Computed values

| formula | system | method | remark | core-level Hf 4f7/2 binding energy (from the vacuum level of the adsorbate-free surface, calibrated to one measured line) [eV] |
|---|---|---|---|---|
| amorphous HfO₂ surface at a coverage of 6.7 OH per nm² | surface Hf atom (bonded to 7 O, and to O of the adsorbate; 3.3 Å below the adsorbate-free surface's top heavy atom) beside reacted MeSO3H (split into CH3O3S (on Hf) and H (on O)), coverage 0.84 per nm² | HSE06 ΔSCF on r2SCAN+rVV10 geometries | its lab check passed, but had no case like this; one small patch, and a learned potential made the glass; its calibration, in a metal, may not carry over; other products may be lower; less sure for a transition metal in a compound | 20.92 |